Simulation summary

| crystal | symmetry | functional | result |
|---|---|---|---|
| Pb₂GeO₄ | P4₂/mbc, No. 135 | hybrid DFT (HSE06) | theoretical smallest valence-to-conduction band separation at the same k-point 2.89 eV |
| CeMgPd | P-62m, No. 189 | r²SCAN+rVV10 | E_form -0.6 eV atom⁻¹ |